Computed values

antiperovskite Ca3PbO (Pm-3m)
functional: r2SCAN
shear modulus: 50 GPa
Young's modulus: 117 GPa

Cd3Se2S (Cc)
functional: r2SCAN
shear modulus: 16 GPa
Young's modulus: 43 GPa

BeTe (Fm-3m)
functional: r2SCAN
shear modulus: 41 GPa
Young's modulus: 103 GPa

Ir2HfSi (Pnma)
functional: r2SCAN
shear modulus: 92 GPa
Young's modulus: 247 GPa

CaZnSn2As4 (I-4)
functional: r2SCAN+rVV10
shear modulus: 14 GPa
Young's modulus: 39 GPa

ScZrOs2 (Fm-3m)
functional: r2SCAN
shear modulus: 99 GPa
Young's modulus: 254 GPa

HgCdSe2 (P-4m2)
functional: r2SCAN+rVV10
shear modulus: 13 GPa
Young's modulus: 37 GPa

zinc blende CaTe
functional: r2SCAN+rVV10
shear modulus: 4 GPa
Young's modulus: 10 GPa